DFT results

1. LaAg3Ga in Cm: r²SCAN L* 81, CIELAB a* 1, CIELAB b* 11, CIELAB chroma C* 11
2. Ba2ZnAl2 in Immm: r²SCAN L* 73, CIELAB a* 3, CIELAB b* 3, CIELAB chroma C* 4
3. MgTiPdZn in F-43m: r²SCAN L* 74, CIELAB a* 2, CIELAB b* 5, CIELAB chroma C* 5
4. Ca2MgSi2 in C2/m: r²SCAN L* 74, CIELAB a* 0.00, CIELAB b* -4, CIELAB chroma C* 4
5. Nb5W4Rh in P4/mmm: r²SCAN L* 81, CIELAB a* 3, CIELAB b* 4, CIELAB chroma C* 5
6. Zr10Sn3Bi3 in P-62m: r²SCAN L* 76, CIELAB a* -3, CIELAB b* 5, CIELAB chroma C* 6
7. MgCu2 in P6_3/mmc: r²SCAN L* 90, CIELAB a* 0.00, CIELAB b* 7, CIELAB chroma C* 7
8. Ti4AuC2P in P-6m2: r²SCAN L* 72, CIELAB a* 3, CIELAB b* -6, CIELAB chroma C* 7
9. Hf3Cu4Sn4 in I-42m: r²SCAN L* 75, CIELAB a* 4, CIELAB b* 1, CIELAB chroma C* 4
10. CuAg4Au5 in P4/mmm: r²SCAN L* 90, CIELAB a* 1, CIELAB b* 29, CIELAB chroma C* 29
11. Ca5Pd2Bi in I4/mcm: r²SCAN L* 69, CIELAB a* -1, CIELAB b* 1, CIELAB chroma C* 1
12. CuGa in C2/m: r²SCAN L* 85, CIELAB a* 2, CIELAB b* -1, CIELAB chroma C* 2
13. Nb3C2 in Fddd: r²SCAN L* 77, CIELAB a* -1, CIELAB b* 2, CIELAB chroma C* 2
14. YIrB4 in Pbam: r²SCAN L* 67, CIELAB a* 1, CIELAB b* -3, CIELAB chroma C* 3
15. Ag7Zn2Al3 in P2/m: r²SCAN L* 88, CIELAB a* 1, CIELAB b* 1, CIELAB chroma C* 1
16. NbCu2 in P6/mmm: r²SCAN L* 85, CIELAB a* -2, CIELAB b* 2, CIELAB chroma C* 3
17. La3CuZn3 in Imm2: r²SCAN L* 85, CIELAB a* -1, CIELAB b* 7, CIELAB chroma C* 7
18. Ba3Ag4Al7 in C2/m: r²SCAN L* 80, CIELAB a* 0.00, CIELAB b* 0.00, CIELAB chroma C* 0.00
19. MgRh3B2 in P6/mmm: r²SCAN L* 77, CIELAB a* 0.00, CIELAB b* 10, CIELAB chroma C* 10
20. V5W2Mo5 in C2/m: r²SCAN L* 81, CIELAB a* 0.00, CIELAB b* 1, CIELAB chroma C* 1
21. Ni4RhAl5 in P4/mmm: r²SCAN L* 68, CIELAB a* 5, CIELAB b* -5, CIELAB chroma C* 7
22. Mg5Pt4Zn4 in I4/m: r²SCAN L* 86, CIELAB a* 2, CIELAB b* 4, CIELAB chroma C* 5
23. BiCr2GeO8 in Cmmm: r²SCAN+U L* 51, CIELAB a* -1, CIELAB b* -2, CIELAB chroma C* 3
24. CuAl2O4 in Fd-3m: r²SCAN L* 36, CIELAB a* 5, CIELAB b* -8, CIELAB chroma C* 10